Ge(100)-(2×1), with one F on each dimer atom, etch step (*Ge)2(*GeF)GeF + H(g) → (*Ge)2GeHF + *GeF• (H• breaking the Ge-Ge dimer bond), 1.28 nm² cell by r²SCAN+rVV10 → length of the new Ge-H bond in the product 1.53 Å